Simulation summary

Calculations on the (001) Al$_{3}$NiY surface (Pnma, orthorhombic) (film thickness 10.6 Å) with PET-OMat-S (machine-learned potential) yield a surface energy per unit area of 1.5 J m⁻².
Calculations on the (10$\bar{1}$0) AlNi$_{3}$Ta$_{2}$ surface (P6$_{3}$/mmc, hexagonal) (film thickness 8.4 Å) with MACE-MPA-0 (machine-learned potential) yield a surface energy per unit area of 2.6 J m⁻².
Calculations on the (11$\bar{2}$0) CdPb$_{2}$SeTe$_{2}$ surface (P3m1, trigonal) (film thickness 8.7 Å) with PBEsol yield a surface energy per unit area of 0.3 J m⁻².
Calculations on the (010) TiHfSi surface (Pnma, orthorhombic) (film thickness 7.3 Å) with r2SCAN yield a surface energy per unit area of 2.3 J m⁻².
With PET-OMat-S (machine-learned potential), we obtain for the (100) surface of Li4OBr2 (I4/mmm) (7.8 Å film) a surface energy per unit area of 0.3 J m⁻².
Calculations on the (11-20) surface of SrNiH6 (R-3m) (7.0 Å film) with r2SCAN yield a surface energy per unit area of 0.7 J m⁻².
Calculations on the (101) surface of IrIn2 (I4/mcm) (8.5 Å film) with PET-OMat-S (machine-learned potential) yield a surface energy per unit area of 0.7 J m⁻².
Calculations on the (001) InBa surface (Cmcm, orthorhombic) (film thickness 8.2 Å) with r2SCAN yield a surface energy per unit area of 0.5 J m⁻².
With PBEsol, we obtain for the (110) Rb$_{2}$SiF$_{6}$ surface (Fm$\bar{3}$m, cubic) (film thickness 5.9 Å) a surface energy per unit area of 0.2 J m⁻².
Calculations on the (001) BiIrSe surface (P2$_{1}$/c, monoclinic) (film thickness 9.5 Å) with r2SCAN yield a surface energy per unit area of 0.7 J m⁻².
With r2SCAN, we obtain for the (001) BiAgMg surface (P4/nmm, tetragonal) (film thickness 6.9 Å) a surface energy per unit area of 0.3 J m⁻².
Calculations on the (11$\bar{2}$0) Sn$_{6}$MgBa$_{2}$ surface (P$\bar{3}$m1, trigonal) (film thickness 10.4 Å) with MACE-MPA-0 (machine-learned potential) yield a surface energy per unit area of 0.4 J m⁻².
Calculations on the (100) Zn$_{4}$CdS$_{2}$Se$_{3}$ surface (Imm2, orthorhombic) (film thickness 5.9 Å) with r²SCAN+D3(BJ)-ATM (remark: doubtful: it includes the strain energy of another functional's geometry) yield a surface energy per unit area of 0.6 J m⁻².
Calculations on the (110) surface of VWPd4 (P4/mmm) (7.7 Å film) with r²SCAN+rVV10 (remark: doubtful: it includes the strain energy of another functional's geometry) yield a surface energy per unit area of 2.5 J m⁻².
With HSE12, we obtain for the (110) surface of Zr2Ti2N3 (C2/m) (9.0 Å film) (remark: doubtful: it includes the strain energy of another functional's geometry) a surface energy per unit area of 2.5 J m⁻².
Calculations on the (100) Ni$_{5}$Pd$_{2}$Co$_{2}$ surface (C2/m, monoclinic) (film thickness 10.2 Å) with HSE06 (remark: doubtful: it includes the strain energy of another functional's geometry) yield a surface energy per unit area of 1.6 J m⁻².
Calculations on the (110) Au$_{4}$Ta surface (I4/mmm, tetragonal) (film thickness 8.2 Å) with EAM (force field) yield a surface energy per unit area of 1.1 J m⁻².
With r²SCAN+rVV10, we obtain for the (101) In$_{2}$AuNi$_{2}$ surface (P4/mbm, tetragonal) (film thickness 12.0 Å) (remark: doubtful: it includes the strain energy of another functional's geometry) a surface energy per unit area of 1.5 J m⁻².
With HSE06, we obtain for the (010) V$_{2}$Sc$_{2}$O$_{7}$ surface (C2/m, monoclinic) (film thickness 4.4 Å) a surface energy per unit area of 1.4 J m⁻².
With optB88-vdW, we obtain for the (100) Ca$_{3}$Sr$_{2}$Ba$_{4}$ surface (C2/m, monoclinic) (film thickness 9.4 Å) (remark: doubtful: it includes the strain energy of another functional's geometry) a surface energy per unit area of 0.4 J m⁻².
Calculations on the (110) CoMoVTi surface (P4mm, tetragonal) (film thickness 10.6 Å) with optB86b-vdW (remark: doubtful: it includes the strain energy of another functional's geometry) yield a surface energy per unit area of 2.6 J m⁻².
With r2SCAN, we obtain for the (100) AgAuZr$_{6}$ surface (I4/mmm, tetragonal) (film thickness 6.7 Å) a surface energy per unit area of 1.7 J m⁻².
With optB88-vdW, we obtain for the (11$\bar{2}$0) In$_{2}$Rh$_{4}$LaCa surface (P$\bar{6}$m2, hexagonal) (film thickness 11.3 Å) (remark: doubtful: it includes the strain energy of another functional's geometry) a surface energy per unit area of 1.3 J m⁻².
Calculations on the (101) Ti$_{4}$GeSi surface (P4/mcc, tetragonal) (film thickness 7.7 Å) with r2SCAN yield a surface energy per unit area of 2.1 J m⁻².
Calculations on the (11$\bar{2}$0) Zn$_{2}$HgS$_{2}$Se surface (P3m1, trigonal) (film thickness 9.9 Å) with SCAN+rVV10 (remark: doubtful: it includes the strain energy of another functional's geometry) yield a surface energy per unit area of 0.4 J m⁻².
Calculations on the (0001) surface of Ir (P63/mmc) (15.5 Å film) with WC (remark: doubtful: it includes the strain energy of another functional's geometry) yield a surface energy per unit area of 2.7 J m⁻².
Calculations on the (110) FeWV$_{2}$ surface (Fm$\bar{3}$m, cubic) (film thickness 8.3 Å) with HSE06 (remark: doubtful: it includes the strain energy of another functional's geometry) yield a surface energy per unit area of 3.4 J m⁻².
With MACE-MPA-0 (machine-learned potential), we obtain for the (001) Zn$_{6}$AuPt$_{2}$ surface (C2/m, monoclinic) (film thickness 15.7 Å) a surface energy per unit area of 1.0 J m⁻².
With HSE06, we obtain for the (001) surface of Cs2VF4 (I4/mmm) (21.9 Å film) (remark: not the ground state) a surface energy per unit area of 0.1 J m⁻².
Calculations on the (001) HfIn$_{2}$O$_{5}$ surface (Cmcm, orthorhombic) (film thickness 16.1 Å) with r²SCAN+D3(BJ) yield a surface energy per unit area of 1.4 J m⁻².
Calculations on the (111) Ga$_{6}$FeY$_{2}$ surface (Fm$\bar{3}$m, cubic) (film thickness 19.8 Å) with HSE06 (remark: doubtful: it includes the strain energy of another functional's geometry) yield a surface energy per unit area of 0.9 J m⁻².
With HSE06, we obtain for the (010) surface of NbMoAl6 (C2/m) (7.7 Å film) (remark: doubtful: it includes the strain energy of another functional's geometry) a surface energy per unit area of 2.0 J m⁻².